DFT results

RPBE ΔSCF on r²SCAN+rVV10 geometries run on clean RuAl(110) slab, surface Ru atom (bonded to 6 Al and 4 Ru, and to 2 C of the adsorbate; 0.1 Å above the adsorbate-free surface's top heavy atom; one of 2 alike) beside intact adsorbed pyrrole, 1.00 nm⁻² coverage (remark: its lab check passed, but had no case like this) finished: ΔE_B(Ru 3d5/2) relative to the substrate line = 0.25 eV